Task: estimate the EAM (force field) result for ZrNi₄Ag (F4̄3m) (-1.2% (001) biaxial strain).
Answer: strain-induced change in total energy 2.522 meV/atom and average in-plane stress (tensile positive) -2.601 GPa

Q: What does r2SCAN+D3(BJ) give for cadmium oxide (Fm3̄m) (under uniaxial strain of -2.4% in the [001] direction, other dimensions fixed)?
A: The strain-induced change in total energy is 5.968 meV/atom and the applied uniaxial stress (σ > 0 for tension) is -6.460 GPa.

Q: What does rev-vdW-DF2 give for Cd5S3Te2 (I-4m2) (-0.75% uniaxial strain along [001])?
A: The strain-induced change in total energy is 0.137 meV/atom and the applied uniaxial stress (σ > 0 for tension) is -0.151 GPa.

Task: estimate the vdW-DF3-opt1 result for delafossite YCuO₂ (R3̄m) (+2% equibiaxial strain in (112̄0), other strain components zero).
Answer: strain-induced change in total energy 10.82 meV/atom and average in-plane stress (tensile positive) 6.115 GPa